RPBE predicts that Ge diffusion along the (11-22)[1-100] symmetric tilt grain boundary in hcp Ru (remark: the same calculation in r2SCAN missed its lab check) has an Em of the substitutional Ge–Ru vacancy pair along [1-100] of 1.85 eV and an Em of the substitutional Ge–Ru vacancy pair along [11-2-3] of 1.54 eV.